Crystal  Space group  Case  Method  Density of states within about 0.4 eV of the Fermi level [states/eV per atom]
Mg3Y3PdCuAl  P3, no. 143  -  PBEsol+U  0.752
LaInAl  P31m, no. 157  Ge(In), 1-in-9 replacement  PBEsol  0.625
B2 NiAl  -  Pt(Al), 1-in-16 replacement  r2SCAN  0.436
Hf3Zr2Ge3  P63/mcm  -  optB86b-vdW  0.524